Simulation summary

a 2-atom Rh cluster on α-cristobalite SiO2(101) with 4.9 Cl per nm², lowest flat-lying form by r²SCAN+rVV10 (remark: the flat form may be barely stable, or a saddle) -> shortest Rh-Rh distance in the cluster 2.39 Å, shortest distance to a surface Cl atom 2.31 Å, Bader charge transfer from the cluster to the support (positive when the cluster loses electrons) 0.04 e, net Hirshfeld spin moment of the cluster 2.0 Bohr magnetons, cluster–substrate binding energy excluding the relaxation of the detached cluster (positive = bound) 1.53 eV
a 4-atom Rh cluster on θ-TaN(0001), with a full layer of NH in the places of the next N, lowest heaped or upright form by DFT (PBEsol) (remark: an idealized termination) -> shortest Rh-Rh distance in the cluster 2.40 Å, shortest distance to a surface N atom 2.14 Å, Bader charge transfer from the cluster to the support (positive when the cluster loses electrons) 0.11 e, net Hirshfeld spin moment of the cluster 0.0 Bohr magnetons, cluster–substrate binding energy excluding the relaxation of the detached cluster (positive = bound) 2.62 eV
a 3-atom Rh cluster on monolayer 1T-SnS2, lowest flat-lying form by r²SCAN+rVV10 (remark: the flat form isn't level) -> shortest Rh-Rh distance in the cluster 2.63 Å, shortest distance to a surface S atom 2.16 Å, Bader charge transfer from the cluster to the support (positive when the cluster loses electrons) 0.55 e, net Hirshfeld spin moment of the cluster 0.9 Bohr magnetons, cluster–substrate binding energy excluding the relaxation of the detached cluster (positive = bound) 8.72 eV
a 4-atom Rh cluster on bare rutile TiO2(110), lowest flat-lying form by r²SCAN+rVV10 (remark: depends on the slab's thickness) -> shortest Rh-Rh distance in the cluster 2.35 Å, shortest distance to a surface O atom 2.15 Å, Bader charge transfer from the cluster to the support (positive when the cluster loses electrons) 0.77 e, net Hirshfeld spin moment of the cluster 4.0 Bohr magnetons, cluster–substrate binding energy excluding the relaxation of the detached cluster (positive = bound) 5.77 eV